DFT results

When cleavage through a sheet of Be on Ir sites in the (111) plane of Ir in Fm-3m (3.91 Be per nm² or 1 per 4 primitive cells of the plane, neutral cell, cut between atomic planes 2.22 Å apart, with Be on the relaxed surface after cleaving) is calculated with r2SCAN, the E_vac − E_F (of the face with Be) is 5.3 eV.
When solid Lu(hmds)(C10H9)2 (C10H9 has SMILES Cc1cc2cccc[c-]2c1) (molecular crystal, P21/c symmetry, primitive-cell Z = 4, hypothetical structure with the Gd analogue as template) is calculated with rev-vdW-DF2, the mass per unit volume is 1.597 g/cm3 and the length of the unique-axis lattice vector is 15.391 Å.
When a free-standing 1.17 nm thick (110) film of Nb in Im-3m (5 atomic layers, with 6.4 H atoms/nm² adsorbed in an ordered layer on the top face, 300 K, current along [001]) is calculated with RPBE on rescaled r2SCAN geometries (remark: not checked against measurements), the width-normalized ballistic conductance is 22.3 G₀/nm, the Sharvin conductance per unit cross section G_Sh/A is 1.46 ×10¹⁵ S/m², the area-normalized ballistic conductance relative to bulk is 0.771, the fraction of bulk conductivity at the same constant scattering time is 0.670 and the G_bal/G_bal,clean along the same crystal direction is 0.898.
We ran LAK on r2SCAN geometries on an In atom (bonded to 5 O; 3.45 Å from the defect) at interstitial H (charge -1; as H on metal; nearest metals Zn at 1.8 Å, Ga at 1.8 Å, Zn at 2.2 Å, Zn at 2.5 Å and Zn at 2.7 Å) in amorphous oxide with a metal composition of In:Ga:Zn = 1:1:4 (remark: such values missed their lab check, which had only other elements; a learned potential made the glass; usually not the lowest form at this charge) and found that its C_Q (e²qQ/h) of ¹¹⁵In is 273 MHz.
We ran rev-vdW-DF2 on r2SCAN+rVV10 geometries on one Sc atom on free-standing monolayer 1T-HfSe2 with one Se vacancy in the upper face (remark: not checked against measurements; may not be converged) and found that its penetration barrier from above, relative to the landing site is 1.62 eV and its energy barrier for penetration through the sheet from below, measured from the landing site is 1.62 eV.
We ran transition-state theory on RPBE//r2SCAN+rVV10 on the etch step (*O)SiF3 + HF(g) + iPrOH(g) → *OH + CH3(CH(CH3)(OH))(g) + SiF4(g) (HF breaking the last Si-O back bond, with iPrOH as the proton's relay; once the site has reacted with 1 HF) on hydroxylated α-quartz SiO2(0001) with 9.7 geminal silanols per nm² (in-plane supercell area: 1.44 nm2) (remark: r2SCAN+rVV10 missed its lab check on barriers) and found that its log10 of the unimolecular rate constant in s⁻¹ at 25 °C, adsorbed state to transition state is -23.3, its log10 of the unimolecular rate constant in s⁻¹ at 250 °C, adsorbed state to transition state is -8.7 and its log10 of the unimolecular rate constant in s⁻¹ at 600 °C, adsorbed state to transition state is -0.9.
When the reaction Pd(PEt3)2* + 2 Cl* → Pd vacancy + PdCl2(PEt3)2(g) at a top Pd atom (originally bonded to 4 Cl) on α-PdCl2(110) slab (in-plane supercell area: 1.55 nm2) is calculated with HSE06-D3(BJ)//r2SCAN+rVV10 (remark: not checked against measurements), the desorption energy (E_des) of the etch product is 3.83 eV.
When the reaction SiCl4 → SiCl3* + Cl* (dissociative adsorption) on clean Al(111) (1.10 nm² simulation cell) is calculated with r2SCAN+rVV10 (remark: this method missed its lab check on barriers), the activation energy from the adsorbed state is 0.92 eV, the relative energy of the transition state (zero = separated reactants) is 0.56 eV, the backward reaction barrier is 1.57 eV and the maximum uphill energy along the reaction pathway, from any state to any later one is 0.92 eV.
We ran HSE06 on r2SCAN geometries on an O atom (bonded to 1 Ga and 2 Zn at 1.81 to 1.95 Å) in non-crystalline Ga-Zn oxide of metal composition Ga:Zn = 1:1 (pristine, quenched model 3) (remark: such values missed their lab check; a learned potential made the glass) and found that its C_Q (e²qQ/h) of ¹⁷O is 4.99 MHz.
When CHCCHCHCHO(ads) on Pt(111) is calculated with rev-vdW-DF2 (remark: this method missed its lab check on binding energies), the adsorption Gibbs free energy ΔG_ads(T, p) at T = 200 °C and p = 10 Pa, harmonic approximation is -1.72 eV, the adsorption Gibbs free energy ΔG_ads(T, p) at T = 300 °C and p = 10 Pa, harmonic approximation is -1.39 eV and the adsorption Gibbs free energy ΔG_ads(T, p) at T = 400 °C and p = 10 Pa, harmonic approximation is -1.07 eV.
When a free-standing (101) nanofilm (thickness 1.22 nm) of Al3Zr in I4/mmm, no. 139 (D0_23 structure, 25-layer slab, both surfaces Al-terminated, cut plane 0.49 Å above the next Al layer) is calculated with r2SCAN (remark: this method missed its lab check on elements' work functions), the work function is 4.70 eV.
We ran ωB97M-V/SMD//B3LYP-D4 on the wet-etch step in which HF and H3O⁺ in water jointly break the Si-N bond of the SiCN cluster model Si(NH2)3-N(CH3)SiH3 (with 3 extra water molecules treated explicitly, 1 mol L⁻¹ preassembled etchant, via an associative pathway) (remark: this method missed its lab check; no saddle was found, so a constrained structure stands in for it) and found that its Gibbs free energy of the first transition state (Si-O bond formation) relative to the separated reactants at 25 °C is -31.3 kJ mol⁻¹.
We ran r2SCAN+rVV10 on Ga-doped antipolar orthorhombic Pbca ZrO2 with 6.25% Ga on the cation sites and 1.56% charge-compensating O vacancies on the O sites (in-plane lattice fixed to the polar phase's (001) plane at 0% biaxial strain, most stable orientation of this phase, one Zr30Ga2O63 special quasirandom structure) and found that its volume/cation is 33.38 Å3 and its mean biaxial stress (tension positive) is -0.4 GPa.
When a single O2 molecule in an interstitial position in amorphous 1:2 Ga-Zn oxide is calculated with HISS (remark: a learned potential made the glass; not checked against measurements, and a related check on crystals missed), the standard deviation of the (0/-2) charge transition level across sites adjacent to voids is 0.13 eV, the standard deviation of the (0/-1) charge transition level across sites adjacent to voids is 0.23 eV and the standard deviation of the (-1/-2) charge transition level across sites adjacent to voids is 0.15 eV.
We ran TASK on r2SCAN+rVV10 geometries on P-doped γ-InSe (space group R3m), 2% P on the Se sublattice, 3.4×10²⁰ cm⁻³ (no SOC, bulk layered, periodic neutral dopants at the undoped r2SCAN+rVV10 lattice constants, 3m site beside 3 In, lower half of the layer in z) (remark: the same calculation in HSE06 missed its lab check; another form is close in energy, and other methods may prefer it) and found that its computed host band gap change from the same number of free holes alone (jellium countercharge, no dopant atoms) is 0.011 eV, its increase in the optical gap ΔE_g,opt (undoped host, equal hole density in jellium) is 0.478 eV, its optical mass of the pristine host at the same hole density with compensating jellium is 0.528 mₑ and its bare plasma energy of the undoped host with the same number of holes in jellium is 0.942 eV.
When the reaction Ru(acac)2(CO)2* → Ru(CH3C(O)CC(CH3)O)(acac)(CO)2* + H* on Al-terminated RuAl(100) precovered with 1.9 CH3CH(CH2)CH3 per nm² (1.61 nm² cell, acac: acetylacetonate) is calculated with harmonic transition-state theory on r2SCAN+rVV10//rev-vdW-DF2 (remark: the same calculation in rev-vdW-DF2 missed its lab check on clean surfaces' barriers; any barrier to entering the layer is left out; may be too fast, as any rise to the separated fragments isn't counted), the log10 of the reactive sticking coefficient at 300 °C, neglecting site blocking by the layer is 0.0.